Calculated properties

| Formula | Space group | Method | Calculated least direct gap [eV] |
|---|---|---|---|
| Bi1 Ga1 O6 Sr2 | P2$_1$/c | hybrid DFT (HSE06) | 2.00 |